{"formula": "RhSi on InAs(110)", "xc": "DFT (r2SCAN)", "interface energy [J/m²]": 1.21}
{"formula": "chromium(100)/h-BN monolayer", "xc": "r²SCAN+rVV10", "unrelaxed work of separation [J/m²]": 1.619, "spacing [Å]": 2.238, "work function of the contact [eV]": 4.158, "change of vacuum level on adding the sheet [eV]": -0.711}
{"formula": "cubic gallium nitride (111)A deposited on boron phosphide (111)B, lattice match 3", "xc": "hybrid DFT (HSE06)", "remark": "not checked against measurements", "valence offset (film less substrate) [eV]": -1.81, "conduction offset (film less substrate) [eV]": -0.74}
{"formula": "iron diselenide (101) deposited on arsenic triselenide (010)", "xc": "r²SCAN+rVV10", "work of separation [J/m²]": 0.38, "shortest distance across [Å]": 2.77, "interface dipole [eV]": 0.13}
{"formula": "aluminum arsenide (110) deposited on AlInAs2(112) [zincblende (110)]", "xc": "r²SCAN+rVV10", "remark": "not checked against measurements", "valence offset (film less substrate) [eV]": -0.47, "conduction offset (film less substrate) [eV]": 0.07}
{"formula": "zirconium monogermanide (001) on an YCuS2(101) substrate", "xc": "r²SCAN+rVV10 with HSE06 band edges", "remark": "this method failed a lab check: a barrier's change between two metals on one substrate", "electron barrier [eV]": 0.84, "hole barrier [eV]": 1.81}
{"formula": "CuPd(110) deposited on zinc gallate (001)", "xc": "r²SCAN+rVV10", "remark": "this method failed a lab check: a work of adhesion's change between two substrates", "work of separation [J/m²]": 1.36, "work of adhesion (at most twice the metal's surface energy) [J/m²]": 1.36, "contact angle [degrees]": 108}
{"formula": "Pd2As contact on indium arsenide (001)", "xc": "DFT (r2SCAN)", "interface energy [J/m²]": 0.62}
{"formula": "platinum(111) deposited on β-gallia-structured alumina(100)", "xc": "r²SCAN+rVV10", "spacing [Å]": 2.71}
{"formula": "LaPd3(110) on a tetragonal hafnium oxide (100) substrate", "xc": "r²SCAN+rVV10 with HSE06 band edges", "remark": "this method failed a lab check: a barrier's change between two metals on one substrate", "electron barrier [eV]": 2.40, "hole barrier [eV]": 3.90}
{"formula": "NbPd3(112) deposited on germanium monosulfide (100)", "xc": "r²SCAN+rVV10", "shortest distance across [Å]": 2.41, "interface dipole [eV]": 0.85}
{"formula": "SrZrN2(10-14) deposited on Y3TaO7(110)", "xc": "r²SCAN+rVV10 with HSE06 band edges", "valence offset (film less substrate) [eV]": 2.63, "conduction offset (film less substrate) [eV]": -1.29}
{"formula": "Zr5Si3 on CdSe(000-1)", "xc": "DFT (r2SCAN)", "interface energy [J/m²]": -0.69}
{"formula": "rhombohedral molybdenum disulfide (0001) deposited on Bi2MoO6(100)", "xc": "r²SCAN+rVV10", "work of separation [J/m²]": 0.34, "shortest distance across [Å]": 2.91, "interface dipole [eV]": -0.32}
{"formula": "junction between In0.1875Ga0.8125Sb and aluminum antimonide, pseudomorphic on GaSb(001)", "xc": "HSE06 with spin–orbit coupling", "electron barrier from the first layer into the second [eV]": 0.520, "hole barrier from the first layer into the second [eV]": 0.511, "theoretical first layer's gap [eV]": 0.425, "theoretical second layer's gap [eV]": 1.456}
{"formula": "barium iodide (101) deposited on Ge4As2Te7(0001)", "xc": "r²SCAN+rVV10", "work of separation [J/m²]": 0.24, "shortest distance across [Å]": 3.48, "interface dipole [eV]": 0.56}
{"formula": "copper zinc silicon sulfide (010) deposited on lead sulfide (111)", "xc": "r²SCAN+rVV10", "work of separation [J/m²]": 0.24, "shortest distance across [Å]": 3.20, "interface dipole [eV]": 0.11}
{"formula": "Zr5Si3 contact on silicon(111), with Se segregated at the interface", "xc": "r²SCAN with HSE06 band edges", "remark": "this method failed its lab check", "electron barrier [eV]": 0.45, "hole barrier [eV]": 0.67}
{"formula": "MnGa(001) deposited on InGaP2(001) [zincblende (100)]", "xc": "r²SCAN+rVV10", "remark": "this method failed a lab check: work of separation", "work of separation [J/m²]": 2.14}
{"formula": "NiGa contact on gallium nitride (000-1)", "xc": "DFT (r2SCAN)", "interface energy [J/m²]": 1.18}
{"formula": "Y3Si5 contact on silicon(001), with Cl segregated at the interface", "xc": "DFT (r2SCAN)", "interface energy [J/m²]": 0.47}
{"formula": "LaSi on Si(001), with segregated Ga", "xc": "DFT (r2SCAN)", "interface energy [J/m²]": 0.48}
{"formula": "InGa3N4(010) [wurtzite (11-20)] deposited on strontium cyanamide (01-12)", "xc": "r²SCAN+rVV10 with HSE06 band edges", "valence offset (film less substrate) [eV]": 0.66, "conduction offset (film less substrate) [eV]": -1.56}
{"formula": "α-FeSi2 on Si(111), with segregated Cl", "xc": "r²SCAN with HSE06 band edges", "remark": "this method failed its lab check", "electron barrier [eV]": 0.59, "hole barrier [eV]": 0.53}
{"formula": "InGa3N4(010) [wurtzite (11-20)] deposited on silicon disulfide (010)", "xc": "r²SCAN+rVV10 with HSE06 band edges", "valence offset (film less substrate) [eV]": 1.57, "conduction offset (film less substrate) [eV]": -0.12}
{"formula": "YCu2 on Ge(111)", "xc": "DFT (r2SCAN)", "interface energy [J/m²]": -1.25}
{"formula": "yttrium fluoride (010) deposited on SiGe(110)", "xc": "r²SCAN+rVV10 with HSE06 band edges", "valence offset (film less substrate) [eV]": -6.34, "conduction offset (film less substrate) [eV]": 2.97}
{"formula": "CuAu(101) on AlN(11−20) (wurtzite structure)", "xc": "r²SCAN+rVV10 with HSE06 band edges", "electron barrier [eV]": 3.24}
{"formula": "indium phosphide (100) deposited on InGaAs2(001) [zincblende (100)], lattice match 4", "xc": "r²SCAN+rVV10", "remark": "not checked against measurements", "valence offset (film less substrate) [eV]": -0.44, "conduction offset (film less substrate) [eV]": 0.38}
{"formula": "crystalline W3ScN4 gate on a-HfO2, with 2 O/nm² at the interface", "xc": "r²SCAN with HSE06 band edges", "remark": "a learned potential made the glass; doubtful", "hole barrier [eV]": 3.997}
{"formula": "I41/amd YSi2(103) on C2/c Y2SiO5(11-1)", "xc": "r²SCAN+rVV10 with HSE06 band edges", "remark": "this method failed a lab check: a barrier's change between two metals on one substrate", "electron barrier [eV]": 2.22, "hole barrier [eV]": 4.34}
{"formula": "I4mm Pb2ZrTiO6(110) [perovskite (100)] on F-43m InP(100)", "xc": "r²SCAN+rVV10 with HSE06 band edges", "valence offset (film less substrate) [eV]": -1.04}